We ran r2SCAN+rVV10 on isolated Mn atom on substrate-free 1T-PtSe2 single layer with a cross-layer Se vacancy pair on nearest-neighbour top and bottom sites (at the transition state for crossing the sheet) and found that its E_def of the sheet is 2.34 eV.
When the equilibrium in water between reactants [VO2(H2O)4]⁺ + C2H4O2 and products [VO2(C2H4O2)(H2O)3]⁺ + H2O (ligand, in any protonation state: acetate) is calculated with DLPNO-CCSD(T)/CBS//B3LYP-D4 plus ωB97M-V/SMD solvation with no outer waters (remark: not checked against measurements, and ωB97M-V/SMD's mean absolute error on binding constants is 8.1 log units), the common logarithm of the reaction equilibrium constant at 25 °C is -1.5.
We ran r2SCAN+rVV10 on a supported Co_2 cluster on bare MgO(100) (no chemical reaction with the support) (remark: this method missed its lab check) and found that its energy of the heaped or upright form less the flat-lying form is 0.26 eV.
When interstitial N at the coincidence interface of B20 CoSi(001) with TiN(001) (interfacial solute density of one atom per 0.77 nm², 4:9 surface cells in coincidence at 0°, TiN side strained by -2.4% and -2.4%) is calculated with DFT (PBEsol) (remark: not checked against measurements; an idealized interface, with no sites tried inside the TiN; the interface was relaxed in a higher electronic state), the segregation energy at the most stable site, relative to an interstitial site in bulk CoSi (negative = favourable) is -3.12 eV.
We ran harmonic transition-state theory on optB88-vdW//rev-vdW-DF2 on decomposition of adsorbed CHC to adsorbed CH and adsorbed atomic carbon on Si-terminated NbSi2(10-12) (remark: the same calculation in rev-vdW-DF2 missed its lab check on barriers) and found that its log10(k_f/s⁻¹) at 200 °C is 1.3, its log10(k_f/s⁻¹) at 300 °C is 3.4, its log10(k_f/s⁻¹) at 400 °C is 4.9 and its log10 k_b (s⁻¹ per site, unit coverages) at 300 °C is 5.8.
When dissociative attachment (e + CoH → Co + H⁻, gas phase) is calculated with CCSD(T)//ωB97X-D3(BJ) (remark: not checked against measurements; spin-contaminated), the thermochemical threshold at 0 K is 1.98 eV.
We ran HSE06 on r2SCAN+rVV10 geometries on a 5-layer stack of BN in Ab Bc Ca Ab Ba stacking (stacking listed bottom to top, anions in uppercase) (remark: not checked against measurements) and found that its calculated energy gap is 5.28 eV.
We ran ωB97M(2) with measured sublimation enthalpies on the reaction Ru(PhEt)(chd)(g) + 14 O2(g) → Ru(s) + 14 CO2(g) + 9 H2(g) (PhEt: ethylbenzene, chd: 1,3-cyclohexadiene) (remark: the same calculation in ωB97M-V missed its lab check) and found that its 298 K reaction enthalpy is -57.60 eV.
We ran PBEsol at r2SCAN's lattice on F on O's site in Si2N2O [Cmc21] (charge -1, C1 symmetry, atom: the defect's F, with 1 Si as neighbours) and found that its ω_E (stiffest axis, all other atoms clamped) is 443 cm-1.
When the reaction F* + BF2* → BF3 (ligand's removal by a reducing agent's fragment; following BF3 → BF2* + F*; the grafted B is bonded to two Mo of the surface) on bare Mo(110) surface (surface cell area 1.12 nm²) is calculated with transition-state theory on RPBE//r2SCAN+rVV10 (remark: not checked against measurements; the products lie above the transition state), the log₁₀ of the first-order rate constant for barrier crossing at 100 °C, in s⁻¹ is 7.1, the log₁₀ of the first-order rate constant for barrier crossing at 200 °C, in s⁻¹ is 8.2, the log₁₀ of the first-order rate constant for barrier crossing at 300 °C, in s⁻¹ is 8.9 and the log₁₀ of the first-order rate constant for barrier crossing at 400 °C, in s⁻¹ is 9.3.
When the exchange of a host Ru atom with a neighboring Ru vacancy in Ru2Si [Pnma] (migration path of length 2.73 Å and fractional vector [0.15, 0, -0.35], initial site Ru 4c with closest neighbor Si at 2.45 Å, final site Ru 4c with closest neighbor Si at 2.44 Å) is calculated with r2SCAN meta-GGA (remark: not checked against measurements), the migration barrier is 2.17 eV and the saddle-point energy relative to the final state of the forward jump is 1.98 eV.
We ran r2SCAN ΔSCF on HSE06 geometries on an O atom (bonded to 2 Si at 1.63 Å with an angle of 163°; 3.3 Å from the defect's centre; 2.2 Å into the amorphous SiO2 from the interface) at a Si dangling bond (backed by three Si) with added F (charge 0; at the interface) in a stack of SiO2 film on the Si(001) substrate (remark: atoms' shifts narrowly missed their lab check; one small model of the interface) and found that its O 1s core-level shift (CLS) referenced to the same atom in the defect-free cell is -0.10 eV.
When the reaction Rh(C2H4)2(Cp)* → Rh(C2H4)(Cp)* + C2H4* on Rh(111) precovered with 5.1 H per nm² (1.57 nm² surface supercell) is calculated with harmonic transition-state theory on rev-vdW-DF2 (remark: this method missed its lab check on clean surfaces' barriers; a lower path, on which other bonds change too, may exist; any barrier to entering the layer is left out; only an estimate, as no saddle converged; may be too fast, as any rise to the separated fragments isn't counted), the log10 of the unblocked reaction probability per gas-surface encounter at 300 °C (no blocking by the layer) is -0.5.
We ran RPBE on rescaled r2SCAN geometries on an unsupported nanowire of diameter 1.22 nm with its axis along [111], made of iridium (Ir) [Fm-3m] (longitudinal transport at 300 K, 55 atoms per period) (remark: not checked against measurements) and found that its ballistic Landauer conductance is 10.1 G₀, its area-normalized ballistic conductance is 0.655 ×10¹⁵ S/m², its ballistic conductance per area normalized to the bulk value is 0.349 and its (σ/τ)/(σ/τ)_bulk at equal constant τ is 0.0990.
When Sn on Si's site next to interstitial H in alpha-quartz SiO2 [P3221] (charge -1, atom: O with 1 Si at 1.58 Å and 1 Sn at 2.08 Å, 1.7 Å from the defect) is calculated with r2SCAN meta-GGA, the QTAIM atomic charge of O in the ground state is -1.49 e and the Bader charge difference Δq of O (defective minus pristine crystal) is 0.13 e.
When the reaction O-AlMe2* + O3 → O-AlMe(OOOMe)* (oxidant's insertion; following O-H* + AlMe3 → O-AlMe2* + CH4; the grafted Al is bonded to one O and one OH of the surface) on OH-terminated α-Al2O3(0001) with a bridging-OH coverage of 15.3 per nm² (surface cell area 1.37 nm²) is calculated with transition-state theory on RPBE//r2SCAN+rVV10 (remark: not checked against measurements; a barrierless path may exist; a lower path may exist; a spin crossing wasn't calculated; its electronic state is in doubt; one determinant describes ozone poorly; the surface has already gained unpaired spins), the log k (base 10, s⁻¹) referenced to the adsorbed state, T = 100 °C is 8.6, the log k (base 10, s⁻¹) referenced to the adsorbed state, T = 200 °C is 9.3, the log k (base 10, s⁻¹) referenced to the adsorbed state, T = 300 °C is 9.8 and the log k (base 10, s⁻¹) referenced to the adsorbed state, T = 400 °C is 10.1.
When (001)-oriented polar orthorhombic Hf0.5Zr0.5O2 (space group Pca2_1) between short-circuited (110)-oriented molybdenum electrodes (8 cation planes thick, ordered alloy, bcc Mo strained to fit the film, abrupt single-domain model, polarization counted from cubic fluorite, with 1/2 O removed and 1/2 F added for each outermost cation at its top interface) is calculated with RPBE on r2SCAN+rVV10 geometries (remark: not checked against measurements), the shift in the average of the top and bottom electron barriers on switching the polarization from down to up is 0.09 eV and the energy asymmetry between the polar states, E(P_up) − E(P_down) is -0.11 J/m².
When the gas-phase ion-pair formation e⁻ + ZnHI → ZnH⁺ + I⁻ + e⁻ is calculated with r2SCAN-D4//ωB97X-D3(BJ) (remark: not checked against measurements), the thermochemical threshold at 0 K is 8.50 eV.
We ran HSE06 on r2SCAN geometries on an O atom (bonded to 1 In, 1 Ga and 1 Zn; 3.87 Å from the defect) at an O vacancy (charge +2; the missing O was bonded to 1 In, 1 Ga and 1 Zn; nearest metals Zn at 2.3 Å, Zn at 2.8 Å, Ga at 3.0 Å, Ga at 3.0 Å and In at 3.2 Å) in InGaZnO4 (amorphous, quench rate = 3 K/ps) (remark: such values missed their lab check; a learned potential made the glass) and found that its nuclear quadrupole coupling constant C_Q of ¹⁷O is 5.83 MHz.
We ran r2SCAN+rVV10 on a (11-20)-cut slab of B4 (wurtzite, P63mc) GaN with 10 cationic layers and vacuum on both sides (each surface carrying 3 added HF per 29 Å²) (remark: not checked against measurements; some molecules are loosely bound and turn easily; sensitive to the arrangement of H) and found that its layer-averaged cation Bader charge (cation layer 7, numbered from the side with the higher vacuum level) is 1.62 e, its layer-averaged cation Bader charge (cation layer 8, numbered from the side with the higher vacuum level) is 1.63 e, its layer-averaged cation Bader charge (cation layer 9, numbered from the side with the higher vacuum level) is 1.67 e and its layer-averaged cation Bader charge (cation layer 10, numbered from the side with the higher vacuum level) is 1.80 e.
We ran r2SCAN meta-GGA on an O atom (bonded to 2 In and 2 Ga; 3.09 Å from the defect) at an O vacancy holding one H (charge -1; as H on metal; the missing O was bonded to 1 In and 3 Ga; nearest metals Ga at 1.5 Å, Ga at 2.1 Å, Ga at 2.1 Å, In at 2.3 Å and In at 3.5 Å) in amorphous oxide of In and Ga in the atomic ratio 1:5 (remark: such values missed their lab check; a learned potential made the glass; metals trap two of the electrons, and in HSE06 such forms are almost never as stable as charge +1) and found that its nuclear quadrupole coupling constant C_Q of ¹⁷O is 3.08 MHz and its electric-field-gradient (EFG) asymmetry η is 0.48.
When gas-phase ligand exchange between RuF5 and AlH(CH3)2 to form RuHF4 and Al(CH3)2F is calculated with ωB97X-D3(BJ), the S(products) − S(reactants) at 298 K and 1 bar is 5.6 J/(mol K) and the zero-point vibrational energy contribution to the heat of reaction is 3.8 kJ/mol.
We ran r2SCAN+rVV10 on pyridine adsorbed on AlN(0001), with NH2 on three in four of the top Al atoms and NH3 on the rest (intact molecule, surface coverage 1.00 nm^-2) (remark: the slab has an unscreened polarization field) and found that its adsorbate net charge from Bader analysis is 0.00 e and its vacuum level shift ΔE_vac due to adsorption is 0.13 eV.
We ran LAK ΔSCF on r2SCAN geometries on the nearest metal to an H on metal at interstitial H (charge -1) in amorphous indium gallium zinc oxide with an atomic ratio of In:Ga:Zn = 1:3:6 (remark: not checked against measurements; a learned potential made the glass; without the cell's charged background, about 0.2 eV higher per unit of positive charge; some sites include a lasting rearrangement of the glass; most sites probably have a lower form) and found that its avg. ΔBE(Ga 2p) (7 Ga sites, vs. mean Ga BE of the defect-free film) is -0.16 eV, its lowest Ga 2p chemical shift from the mean gallium binding energy in the defect-free film (7 sites where the atom is gallium) is -0.47 eV, its XPS binding-energy shift of Ga 2p from the gallium average in the defect-free film (highest value among 7 sites where the probed atom is Ga) is 0.22 eV, its avg. ΔBE(Zn 2p) (9 Zn sites, vs. mean Zn BE of the defect-free film) is 0.08 eV, its lowest Zn 2p chemical shift from the mean zinc binding energy in the defect-free film (9 sites where the atom is zinc) is -0.31 eV and its XPS binding-energy shift of Zn 2p from the zinc average in the defect-free film (highest value among 9 sites where the probed atom is Zn) is 0.68 eV.